At the GGA-PBEsol level, Ir3Pt2CoFe2 in Pmm2, orthorhombic shows a mass per unit volume of 17.77 g cm⁻³, an average nearest-neighbour interatomic distance of 2.612 Å, an a-axis lattice constant of 3.718 Å, a b lattice parameter of 3.801 Å, a unit cell dimension c of 7.521 Å and an average Ir-site bond length (12 nearest neighbors) of 2.655 Å.

According to GGA-PBE, Ru2CaBaO6 in I-42m, tetragonal has a formation energy of -1.75 eV/atom.

At the GFN1-xTB (tight binding) level, AlB5N3P3 in Amm2 (remark: doubtful: it relaxed to a cell whose proportions differ from the given one's by over 8%) shows a density of states N(E) averaged over approximately EF ± 0.4 eV of 0.232 states/eV per atom.

At the PBE+D3(BJ) level, tantalum diselenide in P63/mmc, hexagonal shows a lowest ω_opt(Γ) (< 0 if imaginary) of 27.92 cm-1.